Calculated properties

When the Ra$_{3}$Pb$_{6}$Te$_{2}$Se$_{7}$(2-1-12) surface (P-31m) is calculated with r2SCAN+rVV10, the γ$_{surf}$ is 0.3 J m⁻².

We ran r2SCAN+rVV10 on the HgAl$_{2}$SiAs$_{4}$(102) surface (I-4) and found that its γ$_{surf}$ is 0.8 J m⁻².

When the ZnAl$_{2}$GeN$_{4}$(100) surface (Pmn2$_{1}$) is calculated with DFT-r2SCAN, the γ$_{surf}$ is 2.2 J m⁻².

We ran r2SCAN+D4 on the WOS(11-20) surface (R3m) and found that its γ$_{surf}$ is 2.0 J m⁻².